crystal & method & remark & result \\
\hline
GeTeSe glass (atomic ratio Ge:Te:Se = 40:38.4:21.6) & a learned potential & - & density 4.982 g/cc; atomic number density ρ_0 31.55 atoms/nm³; mean coordination number 2.87 \\
Ti18Si15.3O66.7 glass & r2SCAN+rVV10 & a learned potential made the glass & density 2.946 g/cc; Young's modulus 72.9 GPa; mean cationic coordination number ⟨CN⟩ 4.63; average bond length d_avg 1.779 Å; energy of formation ΔE_f -3.11 eV/atom \\
Al28La12O60 glass & r2SCAN+rVV10 & a learned potential made the glass & density 4.305 g/cc; Young's modulus 106 GPa; mean cationic coordination number ⟨CN⟩ 5.13; average bond length d_avg 2.084 Å; energy of formation ΔE_f -3.40 eV/atom \\
GeAsTeSe glass (atomic ratio Ge:As:Te:Se = 25:27:18:30) & r2SCAN+rVV10 & a learned potential made the glass & density 4.806 g/cc; Young's modulus 21.6 GPa; mean coordination number 2.75; average bond length d_avg 2.492 Å; energy of formation ΔE_f -0.0342 eV/atom \\
glassy CoSiP (atomic ratio Co:Si:P = 65:20:15) & r²SCAN & a learned potential made the glass & density 7.363 g/cc; mean coordination number 11.6; average bond length d_avg 2.476 Å; energy of formation ΔE_f -0.222 eV/atom \\
glassy FeWTaP (atomic ratio Fe:W:Ta:P = 68:11:5:16) & r²SCAN & a learned potential made the glass & density 9.567 g/cc; mean coordination number 12.4; average bond length d_avg 2.615 Å; energy of formation ΔE_f -0.00878 eV/atom \\
SbTeSe glass (atomic ratio Sb:Te:Se = 53:13:34) & r2SCAN+rVV10 & a learned potential made the glass & density 5.621 g/cc; Young's modulus 22.8 GPa; mean coordination number 2.67; average bond length d_avg 2.766 Å; energy of formation ΔE_f -0.0691 eV/atom \\
glassy FeNbCo (atomic ratio Fe:Nb:Co = 64:20:16) & r²SCAN & a learned potential made the glass & density 8.156 g/cc; mean coordination number 12.7; average bond length d_avg 2.660 Å; energy of formation ΔE_f 0.110 eV/atom \\
InSe9 glass & r2SCAN+rVV10 & a learned potential made the glass & density 4.566 g/cc; Young's modulus 16.8 GPa; average bond length d_avg 2.473 Å; energy of formation ΔE_f -0.0556 eV/atom \\
Si–Al–O–N glass (23.9 at.% Si, 15.3 at.% Al, 40.7 at.% O and 20.1 at.% N) & r2SCAN+rVV10 & a learned potential made the glass & density 2.880 g/cc; Young's modulus 149 GPa; mean cationic coordination number ⟨CN⟩ 4.11; average bond length d_avg 1.738 Å; energy of formation ΔE_f -2.34 eV/atom \\
Ta10.6Ti10.2Al8.9Si3.3O66.9 glass & r2SCAN+rVV10 & a learned potential made the glass & density 5.132 g/cc; Young's modulus 105 GPa; mean cationic coordination number ⟨CN⟩ 5.14; average bond length d_avg 1.890 Å; energy of formation ΔE_f -3.13 eV/atom \\
Zr14.7Ti8.8Ta6.8Lu2.3O67.4 glass & r2SCAN+rVV10 & a learned potential made the glass & density 6.055 g/cc; Young's modulus 132 GPa; mean cationic coordination number ⟨CN⟩ 6.21; average bond length d_avg 2.069 Å; energy of formation ΔE_f -3.44 eV/atom \\
amorphous Ge47Ga19Se34 & r2SCAN+rVV10 & a learned potential made the glass & density 4.984 g/cc; Young's modulus 55.1 GPa; mean coordination number 3.51; average bond length d_avg 2.474 Å; energy of formation ΔE_f -0.171 eV/atom \\
GeSbTeSe glass (atomic ratio Ge:Sb:Te:Se = 20:19:28:33) & r2SCAN+rVV10 & a learned potential made the glass & density 5.157 g/cc; Young's modulus 19.6 GPa; mean coordination number 2.66; average bond length d_avg 2.620 Å; energy of formation ΔE_f -0.0891 eV/atom \\
La17.2Hf7.8Y6.7Si5.6O62.7 glass & r2SCAN+rVV10 & a learned potential made the glass & density 6.199 g/cc; Young's modulus 94.5 GPa; mean cationic coordination number ⟨CN⟩ 6.22; average bond length d_avg 2.293 Å; energy of formation ΔE_f -3.67 eV/atom \\
Si–B–O–N glass (36.7 at.% Si, 3.2 at.% B, 24 at.% O and 36.1 at.% N) & r2SCAN+rVV10 & a learned potential made the glass & density 2.737 g/cc; Young's modulus 170 GPa; mean cationic coordination number ⟨CN⟩ 3.89; average bond length d_avg 1.688 Å; energy of formation ΔE_f -1.69 eV/atom \\
Hf16.3Ti10.1Lu8.3O65.3 glass & r2SCAN+rVV10 & a learned potential made the glass & density 7.994 g/cc; Young's modulus 133 GPa; mean cationic coordination number ⟨CN⟩ 6.22; average bond length d_avg 2.099 Å; energy of formation ΔE_f -3.63 eV/atom \\
Ga5.5Si5.5Te23.3O65.8 glass & r2SCAN+rVV10 & a learned potential made the glass & density 5.043 g/cc; Young's modulus 50.9 GPa; mean cationic coordination number ⟨CN⟩ 4.12; average bond length d_avg 1.895 Å; energy of formation ΔE_f -1.51 eV/atom \\
Y24.4Zr9.6Nb3O63.1 glass & r2SCAN+rVV10 & a learned potential made the glass & density 5.282 g/cc; Young's modulus 120 GPa; mean cationic coordination number ⟨CN⟩ 6.42; average bond length d_avg 2.233 Å; energy of formation ΔE_f -3.72 eV/atom \\
amorphous Zr60Al40 oxide & r2SCAN+rVV10 & a learned potential made the glass & density 4.730 g/cc; Young's modulus 153 GPa; mean cationic coordination number ⟨CN⟩ 5.78; average bond length d_avg 2.033 Å; energy of formation ΔE_f -3.50 eV/atom \\
Hf19.4Nb11.9O68.7 glass & r2SCAN+rVV10 & a learned potential made the glass & density 7.280 g/cc; Young's modulus 120 GPa; mean cationic coordination number ⟨CN⟩ 6.21; average bond length d_avg 2.063 Å; energy of formation ΔE_f -3.36 eV/atom \\
Si20.2Y13.1Ge2.1O64.5 glass & r2SCAN+rVV10 & a learned potential made the glass & density 3.652 g/cc; Young's modulus 82.0 GPa; mean cationic coordination number ⟨CN⟩ 4.96; average bond length d_avg 1.975 Å; energy of formation ΔE_f -3.22 eV/atom \\
SbTeSe glass (atomic ratio Sb:Te:Se = 35:40:25) & r2SCAN+rVV10 & a learned potential made the glass & density 5.657 g/cc; Young's modulus 21.5 GPa; mean coordination number 2.65; average bond length d_avg 2.803 Å; energy of formation ΔE_f -0.0699 eV/atom \\
InSbTe glass (atomic ratio In:Sb:Te = 19:49:32) & r2SCAN+rVV10 & a learned potential made the glass & density 6.163 g/cc; Young's modulus 29.8 GPa; mean coordination number 3.22; average bond length d_avg 2.926 Å; energy of formation ΔE_f -0.0392 eV/atom \\